Simulation summary

formula & symmetry & system & theory & remark & result \\
\hline
silicon nitride & - & recoil event initiated on the nitrogen sublattice, β-Si3N4 structure, on a threefold axis, bonded to 3 Si, 182-atom cell at 0 K, kicked along [-0.73 0.22 0.51 1], 40° from pointing at a bonded neighbour, on a line that passes 0.4 Å from the Si atom 4.3 Å ahead & r2SCAN molecular dynamics & not checked against measurements; may depend on what counts as a vacant site & displacement threshold energy E$_d$ for creating a Frenkel pair of any atom 31.1 eV \\
cubic aluminum antimonide & #216 & recoil event initiated on the aluminum sublattice, bonded to 4 Sb, 144-atom cell at 0 K, kicked along [-1 -0.72 0.65], 11° from pointing at a bonded neighbour, on a line that passes 0.5 Å from the Sb atom 2.6 Å ahead & r2SCAN molecular dynamics & not checked against measurements & displacement threshold T$_d$ for residual damage of any type 18.0 eV; displacement threshold energy E$_d$ for creating a Frenkel pair of any atom 18.0 eV \\
cubic gallium antimonide & #216 & recoil event initiated on the gallium sublattice, bonded to 4 Sb, 144-atom cell at 0 K, kicked along [0.27 -0.77 1], 48° from pointing at a bonded neighbour, on a line that passes 1.1 Å from the Ga atom 4.2 Å ahead & PBEsol molecular dynamics & not checked against measurements & displacement threshold T$_d$ for residual damage of any type 6.61 eV \\
boron nitride & - & recoil event initiated on the boron sublattice, hexagonal BN structure, bonded to 3 N, 192-atom cell at 0 K, at r2SCAN+rVV10's lattice, kicked about 3° off [-1010], 3° from pointing at a bonded neighbour, on a line that passes 0.1 Å from the N atom 1.4 Å ahead & r2SCAN molecular dynamics & not checked against measurements & displacement threshold T$_d$ for residual damage of any type 37.4 eV; displacement threshold energy E$_d$ for creating a Frenkel pair of any atom 37.4 eV \\